First-principles data

Q: What does DD-PBE0 on HSE06 geometries give for the (v_Ga + v_N) complex in wurtzite gallium nitride (charge +3, spin 3/2, about Cs symmetry, nucleus: Ga with 4 N at 1.93 to 1.94 Å, 1.94 Å from the atom with the most spin, mean of 2 alike, the lower in isotropic coupling's size of 2 such) (remark: a state with opposed spins is lower; the ground state is unsure; the sign means little, as η is near 1)?
A: The quadrupole coupling eQVzz/h of ⁶⁹Ga is -8.93 MHz.